Neutral Al on the Ga site (4-fold site) in Ba2ZnGa3Al4 (space group P-4m2) (30-atom supercell, referenced to the pure elements) was studied in HSE (remark: doubtful: it includes the strain energy of another functional's geometry), where its energy of formation equals 0.24 eV. Within GGA-PBEsol, a substitutional Pd impurity at the Ni site (16-fold site) in AuBe5-type UNi5 (1/20 substitution) (remark: doubtful) is found to have a net magnetic moment of the simulation cell (spin only) of 0.166 μB and a maximum local spin moment of 0.113 μB. A substitutional Ga impurity at the Si site in LuAuSi (space group P-6m2) (1/8 substitution) was studied in r2SCAN+SOC (remark: doubtful: it includes the strain energy of another functional's geometry), where its substitutional energy equals -0.27 eV. Within HSE, a substitutional Ga impurity at the Ge site (site 2 of 9) in Sn2Ge9Si5 (space group Cm) (1/27 substitution) is found to have a density of states within about 0.4 eV of the Fermi energy of 0.051 states/eV per atom. Within optB88-vdW, a neutral Ru-on-Pd antisite (5-fold site) in La2Pd3RuGe4 (space group P-4m2) (30-atom cell, from the pure elements) (remark: doubtful: it includes the strain energy of another functional's geometry) is found to have an energy of formation of 0.81 eV. Within HISS, SnSiGe2 (space group Pmc21) is found to have a calculated Eg^dir of 0.694 eV. A substitutional O impurity at the Cl site (site 4 of 4) in Li3CuCl4 (space group R3m) (1/16 substitution) was studied in r2SCAN+rVV10, where its net magnetic moment of the simulation cell (spin only) equals 1 μB and its maximum local spin moment equals 0.348 μB. Within HSE, a substitutional Ga impurity at the Sn site (site 1 of 2) in SrCaSn2Te4 (space group P2/m) (1/8 substitution) (remark: doubtful: the k-mesh, or the interpolation on it, may be too coarse) is found to have a calculated largest energy gap near the Fermi level of 1.531 eV.